Calculated properties

With r2SCAN+rVV10, we obtain for wurtzite GaN with 8.33% In on the cation sublattice (ε = +3% (biaxial), (0001) film, Ga₄₄In₄N₄₈ SQS supercell, collective wurtzite-to-wurtzite inversion via the layered-hexagonal geometry) a volume per cation site at the transition state of 22.75 Å³, a ratio of lattice constants c/a at the transition state of 1.458 and a calculated band gap Eg (at the transition state) of 1.78 eV.
Calculations on an O atom (bonded to H and C, and to Hf of the surface; donating an H bond to F) of intact adsorbed MeOH on amorphous HfO2 with 6.7 F per nm² (coverage 0.84 per nm²) with r2SCAN ΔSCF on r2SCAN+rVV10 geometries (remark: not checked against measurements; one small patch, and a learned potential made the glass; the surface is metastable, as it has a lower form; a bond of the surface opens) yield a chemical shift ΔEb of the O 1s binding energy relative to O bound to H and C in gaseous methyl alcohol of 0.44 eV, an initial-state part of the O 1s shift (relative to O bonded to H and C in gaseous MeOH) of 2.24 eV and a final-state (screening) part of the O 1s shift (relative to O bonded to H and C in gaseous MeOH) of -1.80 eV.